We ran HSE06 on Bi3In3TeSe5 (space group Cm) and found that its mean electron effective mass is 0.42 m_e. When a (001) slab of Cu2Au3 (space group Immm) (t_film = 15.0 Å) is calculated with PBEsol, the work function is 5.1 eV. We ran RPA@r2SCAN on Fe2SiGe (space group P4/mmm) and found that its energy of mixing from FeSi and FeGe in the Pm-3m structure is 22.48 meV/atom. When CrIr3 (space group Pm-3m) is calculated with r2SCAN, the net magnetic moment is 0.3 μB/atom.